Formula, System, Functional, Remark, Excess thermal resistivity at 300 K [m K/kW]
β-Si₃N₄, "oxygen interstitial defect (Oᵢ), charge -2, no free-carrier scattering, 1e20 defects/cm³, averaged over directions", HSE06 (partly with r2SCAN force constants) + T-matrix and Boltzmann transport, the same calculation in r2SCAN missed its lab check on dopants that give free carriers; the defect's scattering is probably a little low; this method makes the pure crystal's conductivity far too high, 4.0